First-principles data

Task: estimate the PBEsol0 result for a neutral S-on-Mo antisite defect (next to 2 S and 4 Se) in monoclinic Mo3WS3Se5 (Cm) (24-atom supercell) (remark: doubtful).
Answer: calculated widest gap near the Fermi level 0.990 eV and calculated gap between filled and empty levels 0.990 eV